At the r²SCAN+rVV10 level, the reaction Si-H + H2S → Si-SH + H2 of one molecule with one Si-H bond in hydrogenated amorphous silicon (a-Si:H) containing 10% hydrogen (H12Si108 supercell) (at one 1.49 Å bond picked for a low transition state, with the attacked Si bonded to 1 H and 3 Si, and the leaving H to 1 Si, in the product) (remark: a learned potential made the glass) shows a distance from the molecule-derived S to the attacked Si site of 2.20 Å.